Q: What does r2SCAN+D3(BJ) give for W₃VS₆Se₂ [P3m1, #156] (2 GPa)?
A: The net spin moment is 0.1 μ_B/atom.

Q: What does GGA-PBEsol give for CoPd₅ [R32, #155]?
A: The net spin moment is 0.7 μ_B/atom.

Task: estimate the r²SCAN result for Ti2Cu3 [I4/mmm].
Answer: net spin moment 0.3 μ_B/atom

Task: estimate the DFT-LDA result for Ni3In [Pm-3m] (+1.8% shear strain between [110] and [001]).
Answer: net spin moment 0.2 μ_B/atom

Q: What does GGA-PBEsol give for CoPd₂Zn [P4mm, #99] (ε_biax = +0.75% in the (001) plane)?
A: The net spin moment is 0.4 μ_B/atom.

Task: estimate the r²SCAN result for Y₂FeC₂ [C2/m, #12] (ε_biax = +1.5% in the (001) plane).
Answer: net spin moment 0.2 μ_B/atom

Task: estimate the GGA-PBEsol result for Co₃Au₃Sn₂ [P4̄m2, #115] (remark: doubtful).
Answer: net spin moment 0.0 μ_B/atom

Task: estimate the PBEsol+SOC result for Ba₂CaOsO₆ [I4/m, #87] (remark: not the ground state; doubtful: the run may have ended in a false, metastable or unconverged electronic or spin state).
Answer: net spin moment 0.1 μ_B/atom

Task: estimate the r2SCAN0 result for FeBi₂F₈ [C2/m, #12] (ε_biax = +0.5% in the (001) plane).
Answer: net spin moment 0.4 μ_B/atom

Task: estimate the r²SCAN result for Re₃Fe₂Ni₂ [Imm2, #44] (15 GPa).
Answer: net spin moment 0.5 μ_B/atom

Q: What does HSE give for cubic PbVO3 [Pm-3m]?
A: The net spin moment is 0.2 μ_B/atom.

Q: What does SCAN+rVV10 give for YTiBr6 [Fm-3m]?
A: The net spin moment is 0.1 μ_B/atom.

Q: What does rev-vdW-DF2 give for VPtS₄ [Cm, #8] (all spins aligned parallel)?
A: The net spin moment is 0.2 μ_B/atom.

Q: What does GGA-PBEsol give for FeCo₅Li₂ [I4/mmm, #139]?
A: The net spin moment is 1.3 μ_B/atom.

Q: What does GGA-PBEsol give for Ru2Co4Ag [R3m] (on the lattice of Ru2Co4Cu)?
A: The net spin moment is 0.8 μ_B/atom.

Q: What does GGA-PBEsol give for Hf₄Ru₃Co [Pmmm, #47]?
A: The net spin moment is 0.1 μ_B/atom.

Q: What does HSE give for Sr2MnGe2OS6 [P-421m] (spins ferromagnetic)?
A: The net spin moment is 0.4 μ_B/atom.

Task: estimate the r²SCAN result for ZrNi6Zn [P-6m2].
Answer: net spin moment 0.1 μ_B/atom

Q: What does r²SCAN give for CrPd3 [I4/mmm] (-2.4% biaxial strain in the (001) plane, other dimensions held)?
A: The net spin moment is 0.8 μ_B/atom.

Task: estimate the GGA-PBEsol result for TiV₂CrN₄ [R3m, #160].
Answer: net spin moment 0.2 μ_B/atom

Task: estimate the DFT-LDA result for VOF2 [Imm2] (spins up-up-down-down).
Answer: net spin moment 0.0 μ_B/atom

Q: What does DFT-LDA give for MoIr₃Co₂ [C2/m, #12]?
A: The net spin moment is 0.2 μ_B/atom.

Q: What does r²SCAN give for wolframite nickel tungsten oxide (remark: not the ground state)?
A: The net spin moment is 0.3 μ_B/atom.

Q: What does r²SCAN give for NiTi [P31m, #157] (8 GPa)?
A: The net spin moment is 0.2 μ_B/atom.